Calculations on Pb2ZrTiO6 [R3m] (-2% uniaxial strain along [0001]) with AM05 yield a me* of 1.13 m_0.

With PBEsol, we obtain for tetragonal TiO2 [P42/nmc, no. 137] (on the lattice of HfO2) a me* of 0.69 m_0. Experiment gives unstrained TiO2 (anatase, I41/amd) an electron mass of 1 m_e (smallest effective mass, slightly oxygen-deficient).

With PBEsol, we obtain for monoclinic GeSi3O8 [C2, no. 5] (-1.2% biaxial strain in the (001) plane) a me* of 0.59 m_0.

With r2SCAN, we obtain for tetragonal AlHf2VO8 [I-4, no. 82] a me* of 3.04 m_0.

Calculations on monoclinic GaAl3O6 [Cm, no. 8] (+2.4% shear strain between [100] and [010]) with PBEsol yield a me* of 0.36 m_0.

With PBEsol, we obtain for orthorhombic BaSrZr2O6 [Amm2, no. 38] a me* of 0.53 m_0.

Calculations on cubic perovskite PbHfO3 with PBEsol yield a me* of 0.26 m_0.

Calculations on PX-phase PbTiO3 (+2% uniaxial strain along [110], other dimensions held) with PBE yield a me* of 1.08 m_0.